MgMn2O3 (C2/m) | r²SCAN | highest zone-centre vibration of the computed cell 520.5 cm⁻¹ | largest spin moment on one atom 4.317 μB
tetragonal In₂CdZnMg₂ (P4̄m2, #115) | PET-OMat-S (machine-learned potential) (remark: doubtful: the cell and its end members may not have kept one structure) | energy of mixing from MgZnIn and MgCdIn in the F-43m structure 2.059 meV/atom
Heusler GaMnCo₂, (111)-plane biaxial strain: +2% | HSE06 | density of states within about 0.2 eV of the Fermi level 0.247 states/eV per atom | spin polarisation near the Fermi level 0.87 % | largest spin moment on one atom 4.046 μB [observed: unstrained GaMnCo2 (L21, Fm-3m): ordered moment 3 μB (for Mn)]
tetragonal Y₄ScN₅ (I4/m, #87), same cell size and shape as ScIn₄N₅ | HSE06 | mean distance to the nearest neighbour 2.258 Å | mean distance from the Y site to its 6 nearest neighbours 2.320 Å
monoclinic TaTiSi₂ (P2/m, #10) | PET-OMat-S (machine-learned potential) (remark: without LO-TO splitting) | highest zone-center phonon frequency 363 cm⁻¹
tetragonal RuMo₃ (P4/mmm, #123), same cell size and shape as Ta₃Ru | AM05 | density of states within about 0.2 eV of the Fermi level 1.282 states/eV per atom | mean Fermi velocity 3.099 10⁵ m/s
monoclinic ordered CrTe₁.₅Se₀.₅ (P2₁, #4) | PBEsol | net magnetic moment 0.77 μB per atom
tetragonal ZnBeS₂ (P4̄m2, #115), +3% equibiaxial strain in (001), other strain components zero | PET-OMat-S (machine-learned potential) | energy relative to the unstrained cell 16.04 meV/atom | mean in-plane stress, positive in tension 4.702 GPa
tetragonal Mg₂SiGeP₄ (I4̄, #82) | r²SCAN | hole mass (harmonic mean over directions) 0.359 m_e
rhombohedral SmLiS₂ (R3̄m, #166) | HISS | largest spin moment on one atom 5.238 μB
tetragonal IrCuSrGe₂ (I4̄m2, #119) | PET-OMat-S (machine-learned potential) | volume 19.4 Å³ per atom
AgHg2Ga (R3m) | PET-MAD-S 1.6 (machine-learned potential) | shear modulus (Hill average) 5.26 GPa | Young's modulus (Hill average) 15.26 GPa | elastic constant C11 51.68 GPa | elastic constant C12 45.49 GPa | elastic constant C13 49.05 GPa | elastic constant C33 80.41 GPa